InGaZnO4 quenched into the amorphous state at 3 K ps⁻¹, O atom (neighbours Ga at 1.83 Å (which has 4 O), Ga at 1.87 Å (5 O), In at 2.22 Å (5 O); 3.32 Å from the defect) at an O vacancy (charge 0; the missing O was bonded to 2 In and 1 Zn; nearest metals In at 1.8 Å, In at 1.9 Å, Zn at 2.0 Å, Ga at 3.0 Å and Zn at 3.4 Å), spectrum broadened by 1 eV, photon energies calibrated using the experimental ZnO peak | LAK with a full core hole on r2SCAN geometries (remark: such values missed their lab check; a learned potential made the glass) | O K-edge onset energy (σ = 0.25 Mb) 531.76 eV | intensity-weighted mean energy of the O K-edge absorption (528–548 eV) 539.07 eV | O K-edge XANES peak energy (peak 1 of 3) 535.3 eV | O K-edge NEXAFS peak energy (2nd peak out of 3) 538.4 eV | energy of the 3rd of 3 absorption maxima at the oxygen K edge 545.7 eV